DFT results

When tantalum diffusing by the vacancy mechanism in cubic intermetallic RuTi (space group Pm-3m) (starting from Ta on Ru's site and a vacancy of Ru, whose lowest pair has Ta moved to Ti's site) is calculated with r²SCAN, the Bader charge of Ta (in the lowest state) is 0.93 e, the magnetic moment of Ta (in the lowest state) is 0.12 μB, the relaxation volume (in the lowest state) is 2.9 Å³, the shortest Ta-Ru distance (in the lowest state) is 2.64 Å and the shortest Ta-Ti distance (in the lowest state) is 2.77 Å.
We ran r2SCAN on r2SCAN+rVV10 geometries on a surface Ta atom (bonded to H and 10 Ta; level with the adsorbate-free surface's top heavy atom; one of 2 alike) beside the adsorbed product of the step N2H4 → NHNH2* + H* (N2H4 dissociates at a bond to H) on adsorbate-free Ta (110) facet (coverage 0.81 per nm²) (remark: the product may have lower forms) and found that its Bader charge of Ta (ground state) is 0.04 e, its Bader charge of Ta (with the core hole, counting its charge) is -0.64 e and its range of the initial-state Ta 4f7/2 shifts over the like atoms (highest less lowest) is 0.06 eV.
When a surface Ta atom (bonded to 5 O, and to Br of the adsorbate; 1.9 Å below the adsorbate-free surface's top heavy atom) beside reacted HBr (split into Br (on Ta) and H (on O)) on Ta2O5 (amorphous, 4.7 surface OH per nm²) (coverage 0.79 per nm²) is calculated with r2SCAN on r2SCAN+rVV10 geometries (remark: one small patch, and a learned potential made the glass; the surface is metastable, as it has a lower form; other products may be lower), the Bader charge of Ta (ground state) is 2.88 e and the Bader charge of Ta (with the core hole, counting its charge) is 2.73 e.
We ran r²SCAN on tantalum diffusing by the vacancy mechanism in cubic PtAl2 (platinum dialuminide) (space group Fm-3m) (on Al's site, paired with a vacancy of Al) and found that its Bader charge of Ta (in the lowest state) is 1.52 e, its magnetic moment of Ta (in the lowest state) is 0 μB, its relaxation volume (in the lowest state) is -1.3 Å³, its shortest Ta-Pt distance (in the lowest state) is 2.53 Å and its shortest Ta-Al distance (in the lowest state) is 2.98 Å.
When Ta_i migration in cubic NiSi2 (nickel disilicide) (space group Fm-3m) is calculated with r²SCAN, the Bader charge of Ta (in the lowest state) is 0.81 e, the magnetic moment of Ta (in the lowest state) is 0 μB, the relaxation volume (in the lowest state) is 18.1 Å³, the shortest Ta-Si distance (in the lowest state) is 2.50 Å and the shortest Ta-Ni distance (in the lowest state) is 2.80 Å.